Computed values

crystal; space group; system; theory; remark; result
CsMnVCl6; P312, no. 149; (11-20) facet, slab thickness = 6.3 Å; HSE06; -; largest spin moment on one atom 4.452 μB
ordered GaTe0.25S0.75; Cm, no. 8; sheet, thickness 1 layer; PET-OMAD-S+D3(BJ) (machine-learned potential); -; cleavage energy 0.43 J/m2
Ni5Si2; P2/m, no. 10; gold at the nickel position (Au_Ni) (11-fold site), substituted fraction x = 1/20; r2SCAN; -; "lattice constant a 5.699 Å; lattice constant b 4.905 Å; lattice constant c 6.294 Å; mean distance from the doped site to its 11 nearest neighbours 2.614 Å; change in volume per atom 2.616 %"
Pt3Ni4; Immm; (010) surface, 8.9 Å film; BEEF-vdW; doubtful: it includes the strain energy of another functional's geometry; surface energy 2.04 J/m2
Pt4Pd3Ni; C2/m; -; BEEF-vdW; -; "density of states within about 0.4 eV of the Fermi level 1.510 states/eV per atom; spin polarisation near the Fermi level -21.64 %; largest spin moment on one atom 0.846 μB"
Ta2Nb2CN; P3m1; (11-20) surface, 6.2 Å film; r2SCAN; -; "mean distance to the nearest neighbour 2.094 Å; distance between the film's outermost nuclei 4.621 Å; shortest distance between two atoms 2.030 Å"
Hf3ZrRh2; P4mm; Nb substituting for Zr, 1 in 4; PBEsol; -; density of states within about 0.4 eV of the Fermi level 0.730 states/eV per atom
BaIrGa6; P4/mmm, no. 123; neutral missing gallium atom (v_Ga) (next to 5 Ga), 32-atom supercell; HSE06; -; density of states within about 0.4 eV of the Fermi level 0.370 states/eV per atom